Compound	Symmetry	System	Theory	DOS near EF (about ±0.2 eV) [states/eV per atom]
AgCuBi	I4/mmm	on the lattice of AgCuSn	WC	0.402